ZrGe3, film, in (001) orientation,, thickness ≈ 10 Å, Y substituted for the outermost Zr
functional: r2SCAN
DOS within ~0.2 eV of E_F: 0.380 states/eV per atom